Computed values

We ran r²SCAN+rVV10 on non-crystalline SnO₂-GeO₂-ZnO-Al₂O₃ (18.6 mol% GeO₂, 9.3 mol% ZnO and 3.1 mol% Al₂O₃, balance SnO₂) (remark: a learned potential made the glass) and found that its electronic dielectric constant is 4.07 and its static dielectric constant is 13.4.
When amorphous Ge27Si18Se55 is calculated with a learned potential, the density is 3.898 g/cm³, the number density is 34.473 atoms/nm³ and the mean coordination is 2.895.
When non-crystalline Te₇₉Ga₂₁ is calculated with r²SCAN with HSE06's shift (remark: a learned potential made the glass), the refractive index at 1550 nm is 4.154.
We ran r²SCAN+rVV10 on non-crystalline HfO₂-Ta₂O₅ (27.4 mol% Ta₂O₅, balance HfO₂) (remark: a learned potential made the glass) and found that its Cahill-Pohl minimum thermal conductivity at 300 K is 0.82 W/(m K), its Cahill-Pohl minimum thermal conductivity at high temperature is 0.89 W/(m K), its longitudinal speed of sound is 4.27 km/s and its transverse speed of sound is 2.33 km/s.
We ran r²SCAN+rVV10 on non-crystalline Hf₀.₃₇La₀.₃₁Al₀.₂₅Zr₀.₀₇O₁.₂₁N₀.₃₄ (remark: a learned potential made the glass; this method failed its lab check; its conductivities tend to be low) and found that its Allen-Feldman thermal conductivity (100 K) is 0.379 W/(m K), its Allen-Feldman thermal conductivity (150 K) is 0.512 W/(m K), its Allen-Feldman thermal conductivity (200 K) is 0.612 W/(m K), its Allen-Feldman thermal conductivity (250 K) is 0.685 W/(m K), its Allen-Feldman thermal conductivity (400 K) is 0.802 W/(m K) and its Allen-Feldman thermal conductivity (500 K) is 0.838 W/(m K).
When sodium in an interstitial position in non-crystalline La₀.₁₈₁₈Hf₀.₁₈₁₈O₀.₆₃₆₄ (site-averaged) is calculated with HSE06 (remark: this method failed its lab check; a learned potential made the glass; the carrier often lies away from the defect), the transition level above valence band (+1/0) is 4.54 eV and the transition level below conduction band (+1/0) is 0.80 eV.
When non-crystalline Ta₂O₅-TiO₂ (43.9 mol% Ta₂O₅, balance TiO₂) is calculated with r²SCAN+rVV10 (remark: a learned potential made the glass; this method failed its lab check; its conductivities tend to be low), the Allen-Feldman thermal conductivity at 300 K is 0.783 W/(m K) and the thermal diffusivity at 300 K is 0.333 mm²/s.
We ran r²SCAN+rVV10 on non-crystalline TiO₂-Ta₂O₅ (26.6 mol% Ta₂O₅, balance TiO₂) (remark: a learned potential made the glass; this method failed its lab check; its conductivities tend to be low) and found that its Allen-Feldman thermal conductivity (100 K) is 0.399 W/(m K), its Allen-Feldman thermal conductivity (150 K) is 0.575 W/(m K), its Allen-Feldman thermal conductivity (200 K) is 0.706 W/(m K), its Allen-Feldman thermal conductivity (250 K) is 0.803 W/(m K), its Allen-Feldman thermal conductivity (400 K) is 0.965 W/(m K) and its Allen-Feldman thermal conductivity (500 K) is 1.02 W/(m K).
When non-crystalline HfO₂-Al₂O₃-Nb₂O₅ (25.5 mol% Al₂O₃ and 5.2 mol% Nb₂O₅, balance HfO₂) is calculated with r²SCAN+rVV10 (remark: a learned potential made the glass), the mean Born charge (Al) is 3.02 e, the mean Born charge (Hf) is 4.85 e, the mean Born charge (Nb) is 5.38 e and the mean Born charge (O) is -2.26 e.
When amorphous Si70Y25Sr5 oxide is calculated with HSE06 (remark: a learned potential made the glass), the theoretical gap with tail states is 5.949 eV.
We ran r²SCAN+rVV10 on non-crystalline SrO-doped SiO₂ (10 mol% SrO) (remark: a learned potential made the glass; this method failed its lab check; its conductivities tend to be low) and found that its Allen-Feldman thermal conductivity (100 K) is 0.418 W/(m K), its Allen-Feldman thermal conductivity (150 K) is 0.573 W/(m K), its Allen-Feldman thermal conductivity (200 K) is 0.682 W/(m K), its Allen-Feldman thermal conductivity (250 K) is 0.762 W/(m K), its Allen-Feldman thermal conductivity (400 K) is 0.907 W/(m K) and its Allen-Feldman thermal conductivity (500 K) is 0.960 W/(m K).
When non-crystalline B₀.₆₉N₀.₀₅H₀.₂₆ (1.470 g/cc) is calculated with r²SCAN+rVV10 (remark: a learned potential made the glass), the Young's modulus is 85.218 GPa, the mean coordination is 5.585, the mean bond length is 1.772 Å, the formation energy is 0.019 eV/atom and the pressure is -1.827 GPa.